First-principles data

| Crystal | Space group | Case | Method | Remark | Result |
|---|---|---|---|---|---|
| Sn2V (0001) surface | P6_422, No. 181 | 4.9 Å slab | PBEsol | - | electron work function 4.2 eV |
| Nb3Sb2Te5 | I-43m, No. 217 | - | CAM-B3LYP | doubtful: the step to a band edge, which was taken from another method's bands, may not hold here | calculated width of the largest electronic gap close to EF 3.604 eV; calculated E_LUMO − E_HOMO 3.604 eV |
| γ-Ba4O9Ta2 | P6_3/m, No. 176 | O-site S (S_{O}) (5-fold site), 1 in every 18 substituted | optB86b-vdW | - | calculated width of the largest electronic gap close to EF 3.122 eV; calculated E_LUMO − E_HOMO 3.122 eV |
| MoNb4SSe9 | R3m, No. 160 | Se-site Sb (Sb_{Se}) (site 8 of 9), 11.1% Sb-doped | HSE06+D3(BJ) | doubtful | net spin magnetisation per cell 2.861 Bohr magnetons |
| ordered Zr0.75Ti0.25N | P-1, No. 2 | neutral Zr monovacancy (V_{Zr}) (site 2 of 2), simulation box of 32 atoms | PBEsol | doubtful: it relaxed to a cell whose proportions differ from the given one's by over 8% | D(E) averaged from about 0.4 eV below to about 0.4 eV above EF 0.311 states/eV per atom |
| V10MnCuSi4 | I-42m | - | PET-OMat-S (machine-learned potential) | - | formation energy -0.4 eV/atom |
| NiSn | P6/mmm, No. 191 | - | vdW-DF3-opt2 | - | D(E) averaged from about 0.2 eV below to about 0.2 eV above EF 0.620 states/eV per atom |
| PSnSr4 (101) surface | P4/mmm, No. 123 | 13.1 Å slab | HSE12 | - | electron work function 2.0 eV |
| Zr2PbC | P63/mmc | neutral C vacancy, 32-atom cell | r2SCAN | - | D(E) averaged from about 0.4 eV below to about 0.4 eV above EF 0.480 states/eV per atom |
| Ba3O9W2 | R-3c, No. 167 | Ba-site Sc (Sc_{Ba}), 1 in every 6 substituted | r2SCAN | - | calculated width of the largest electronic gap close to EF 3.458 eV; calculated E_LUMO − E_HOMO 0.329 eV |
| C4NbTa4V3 | P3m1, No. 156 | neutral C self-interstitial (C_{i}), simulation box of 48 atoms | r2SCAN | - | calculated E_LUMO − E_HOMO 0.000 eV |
| PdPt4Zn5 (110) surface | P4/mmm, No. 123 | 6.0 Å slab | LDA | - | calculated band-gap energy 0.0 eV |
| lead hexafluorozirconate | Cmme, No. 67 | - | r2SCAN | - | mean atomic volume 14 Å3/atom |
| BiF6Fr2 | - | thin (10-11)-oriented layer, thickness ≈ 8 Å, indices referred to the ordered cell | HISS | - | electron work function 6.8 eV |
| RbSbSr (100) surface | P4/nmm, No. 129 | 8.4 Å slab | r2SCAN | - | ionization potential (IP) 3.3 eV |
| CdSeTe2Zn2 | I-4m2, No. 119 | - | PBEsol | - | bulk modulus 51 GPa |